First-principles data

At the DFT-PBEsol level, a (11-20)-oriented surface of CdCaPH in P6_3mc, hexagonal (4.2 Å film) shows an electron affinity (EA) of 2.67 eV. At the vdW-DF level, the (010) surface of In2Al in Fddd (9.7 Å film) shows an E_vac − E_F of 3.81 eV. At the DFT (LDA) level, Mg6Sn5Bi in Immm (remark: doubtful: it includes the strain energy of another functional's geometry) shows a ΔE_f of -0.08 eV per atom. At the rev-vdW-DF2 level, a two-dimensional crystal of monoclinic GaTe in C2/m, monoclinic (2 layers) shows an electron affinity (EA) of 3.97 eV. According to DFT-PBEsol, H_{i}^{0} in Au2IrSc in P4/mmm, tetragonal (32-atom cell, from the pure elements) has an energy of formation of 0.72 eV. According to DFT (LDA), a neutral Au-on-Ca antisite in Ca2AuCuP2 in P-6m2 (24-atom cell) (remark: doubtful: the average over energy may be far from the value at the Fermi level itself, and can even change the other way) has a DOS within ~0.4 eV of E_F of 0.133 states/eV per atom. At the DFT (LDA) level, a two-dimensional crystal of PbMgBr4 in P2/m, monoclinic (2 layers) shows an electron affinity (EA) of 4.05 eV. According to HISS, a (100)-oriented surface of BeCN2 in I-4m2, tetragonal (5.9 Å film) has a computed direct band gap of 6.138 eV. According to DFT-r2SCAN, Zr3Mn3Ge2Si in P-62m (remark: doubtful) has an average volume per atom of 16.8 Å3/atom. At the DFT-PBEsol level, Sn_{Mg} in La4Mg3 in Cmmm, orthorhombic (1 in 12) shows a DOS within ~0.4 eV of E_F of 1.332 states/eV per atom. According to SOGGA, Ir2Zr12TeSe3 in P-6, hexagonal (remark: doubtful: it includes the strain energy of another functional's geometry) has an alloy formation enthalpy from the P-62m parent compounds Zr6IrTe2 and Zr6IrSe2 of 4.704 meV atom⁻¹. At the DFT-HSE06 level, a (010)-oriented surface of GaCuBeSe3 in Cm, monoclinic (7.7 Å film) shows a computed E_g of 2.63 eV. At the MS-B86bl level, HfTiMoCo in F-43m (remark: doubtful: it includes the strain energy of another functional's geometry) shows a ΔE_f of -0.22 eV per atom. According to r2SCAN+D3(BJ), As substituting for S in Hf2TiSSe5 in P3m1 (1 in 4) has a ΔE_sub of 2.78 eV. According to DFT-PBEsol, V_{Co}^{0} (next to 7 Fe and 1 Ge) in Co6Fe5Ge in Immm, orthorhombic (24-atom cell, from the pure elements) has an energy of formation of 1.32 eV. According to DFT-HSE06, a (001)-oriented surface of TiNi in P2_1/m, monoclinic (9.3 Å film) has a computed E_g of 0.00 eV. In experiments on bulk TiNi (martensite, P21/m), the band gap is 0 eV (metallic, no gap). At the r2SCAN+rVV10 level, Mo substituting for Cd in Cu2CdSnTe4 in I-42m (1 in 4) (remark: doubtful: the moment doesn't fit the electron count, so bands are partly filled on this k-mesh) shows a total magnetic moment per cell of 1.625 μB and a maximum local spin moment of 1.104 μB. At the rev-vdW-DF2 level, a (010)-oriented surface of GaZn3Sr3 in P-1, triclinic (11.1 Å film) (remark: doubtful: it includes the strain energy of another functional's geometry) shows a surface energy γ of 0.51 J/m². According to AM05, a (10-10)-oriented surface of RuNb2 in P-3m1, trigonal (15.6 Å film) has an E_vac − E_F of 3.47 eV. At the DFT-HSE06 level, Ga2InAs2Sb in Cm, monoclinic shows an average volume per atom of 26.6 Å3/atom. At the DFT-r2SCAN level, a (100)-oriented surface of GaLa5Se4 in I4/m, tetragonal (4.8 Å film) shows an average nearest-neighbour interatomic distance of 2.957 angstrom, a film thickness (nucleus to nucleus) of 4.342 angstrom and a shortest interatomic contact of 2.885 angstrom. At the MACE-MPA-0 (machine-learned potential) level, a (311)-oriented surface of bcc Cr (3.8 Å film) shows a surface energy γ of 3.28 J/m². As measured, Cr (Im-3m) has a mean surface energy of 2.3 J/m² (solid-vapor, at the melting point). According to HSEsol, a sheet of GeO in Pca21 (1 layer) has an electron effective mass of 0.90 m_0. According to HSEsol, a neutral S vacancy (next to 2 Ti and 1 W) in Ti2WMoS8 in Pmm2 (24-atom cell) has a DOS within ~0.4 eV of E_F of 0.263 states/eV per atom. At the DFT-PBEsol level, Pt3PdNb4Ge4 in Pm, monoclinic shows a DOS within ~0.4 eV of E_F of 0.626 states/eV per atom, a Hill-averaged shear modulus G_H of 69.17 GPa, a polycrystalline Young's modulus (Hill) of 187.1 GPa, a maximum zone-centre phonon frequency ω_max of the modelled cell of 277.3 cm-1, an alloy formation enthalpy from the Pnma parent compounds NbPtGe and NbPdGe of -3.373 meV atom⁻¹ and a Voigt-Reuss-Hill Poisson ratio ν_VRH of 0.352. According to N12, Ga2In2S3Se3 in R3, rhombohedral has a ΔE_f of -0.39 eV per atom. At the MS-PBEl level, the (110) surface of TaPdZn2 in P4/mmm (4.1 Å film) (remark: doubtful: the k-mesh, or the interpolation on it, may be too coarse) shows a DOS within ~0.2 eV of E_F of 0.732 states/eV per atom. At the DFT-PBEsol level, Ni2PdFeN in P4/mmm, tetragonal shows a DOS within ~0.4 eV of E_F of 0.985 states/eV per atom, a spin polarisation near the Fermi level of -41.64 % and a maximum local spin moment of 2.554 μB. According to PET-OMat-S (machine-learned potential), Hf3B2 in P4/mbm, tetragonal has a ΔE_f of -0.44 eV per atom. At the DFT-PBEsol level, Ga5Co4Fe in P4/mmm, tetragonal shows an a of 2.843 angstrom, a cell parameter along the c axis of 14.19 angstrom, a D_calc of 9.271 g/cc, an average nearest-neighbour interatomic distance of 2.451 angstrom and a shortest interatomic contact of 2.445 angstrom. At the r2SCAN+SOC level, Au5SrBa4 in P4/mmm, tetragonal shows a DOS within ~0.4 eV of E_F of 0.678 states/eV per atom. According to DFT-PBEsol, a (10-10)-oriented surface of Sn2RuLa6 in P-62m, hexagonal (14.5 Å film) has a surface energy γ of 0.95 J/m².